DFT results

At the DFT (r2SCAN) level, a (1 1 1)-oriented surface of cubic Pd6Hg2B (Fm-3m, no. 225) (slab: large) shows a r²SCAN adsorption energy of CH of 2.65 eV.